B3LYP-D4/C-PCM gives the second transition state of Ga-As bond breaking during aqueous etching of GaAs with HF (modeled by the GaCl₂(H₂O)-AsH₂ cluster) (3 further explicit waters, etchant at 1 mol/L, a path on which the metal first binds the new group; at this point: H transfer) a distance between the central Ga and the leaving As of 2.429 Å and an imaginary frequency (absolute value) of 784 cm⁻¹.
LAK on r2SCAN geometries predicts that an O atom (bonded to 1 In and 2 Zn at 1.87 to 2.00 Å) in amorphous InGaZnO4 of low density (5.24 g/cm³) (defect-free, quenched sample 3) (remark: such values missed their lab check; a learned potential made the glass) has a ¹⁷O NMR quadrupolar coupling parameter C_Q of 4.61 MHz.
HSE06-D3(BJ)//r2SCAN+rVV10 gives the reaction O-H* + Hf(NMe2)4 → O-Hf(NMe2)3* + HNMe2 (Hf(NMe2)4 = tetrakis(dimethylamido)hafnium) at a full inhibitor layer of tris(dimethylamino)(methyl)silane (bound by SiMe(NMe2)3 + H* → SiC5H15N2* + C2H7N; 1.4 per nm²), less one molecule per cell, on a-SiO₂ with a surface OH coverage of 4.1 per nm² (cell footprint 1.45 nm²) (remark: not checked against measurements; one patch of a glass that a learned potential made; other bonds change too; the slab has a lower form) a reaction energy to the adsorbed products, relative to the separated reactants of -3.01 eV and a reaction energy from the separated reactants to the separated products of -2.34 eV.
PBEsol on HSE06 geometries predicts that C on O's site in MgO in Fm-3m (charge +2, spin 1, about C2v symmetry, nucleus: Mg with 6 O at 2.02 to 2.38 Å, 3.18 Å from the atom with the most spin, mean of 2 alike) (remark: this charge is never the stable one) has an e²qQ/h for ²⁵Mg of 6.58 MHz and a spin density integrated over the atom's Voronoi cell of 0.009 electrons.
transition-state theory on ωB97M-V//r2SCAN+rVV10 gives the reaction N-H* + EtI → N-C2H5* + HI (EtI = iodoethane) on amorphous Si₃N₄ surface with 4.3 NH₂ nm⁻² and 4.3 NH nm⁻² (1.16 nm² supercell, gas pressure 10 Pa) (remark: r2SCAN+rVV10 missed its lab check on sticking probabilities; its edge-sharing tetrahedra may be unusually reactive; one patch of a glass that a learned potential made; the slab has a lower form) an Arrhenius activation energy E_a with the adsorbed state as initial state, T = 250 °C of 1.48 eV, a lg(k/s⁻¹) for the reaction starting from the adsorbed state, 250 °C of -1.5 and a log10 of the reactive uptake coefficient at 250 °C of -13.0.
scalar-relativistic r2SCAN predicts that an isolated pair of neutral Ca and Cs atoms (lowest electronic state found) has an E(HOMO) at a distance of 0.25 Å of -4.63 eV, an E(HOMO) at a distance of 0.3 Å of -5.27 eV, an E(HOMO) at a distance of 0.35 Å of -4.51 eV, an E(HOMO) at a distance of 0.4 Å of -4.78 eV, an E(HOMO) at a distance of 0.45 Å of -4.33 eV and an E(HOMO) at a distance of 0.5 Å of -3.76 eV.
PBEsol (partly with r2SCAN force constants) + T-matrix and Boltzmann transport predicts that interstitial Mg in wurtzite AlN in P63mc (charge +2, no free-carrier scattering, 1e20 defects/cm³) (remark: the same calculation in r2SCAN missed its lab check on dopants that give free carriers; the defect's scattering is probably a little low) has a κ_lat perpendicular to c at room temperature of 171 W/m-K and a κ_ph(300 K) along c of 149 W/m-K.
r2SCAN+rVV10 predicts that rock salt Al0.75Sc0.25N with Ca on 18.8% of the cation sites and compensating vacancies on 6.25% of the N sites (stress-free, one quasi-random Al27Sc12Ca9N45 cell) has an ECN of Al of 4.4, an average bond distance of Al to its bonded neighbors of 1.973 Å, an ECN of Sc of 5.0, an average bond distance of Sc to its bonded neighbors of 2.183 Å, an ECN of Ca of 5.2 and an average bond distance of Ca to its bonded neighbors of 2.393 Å.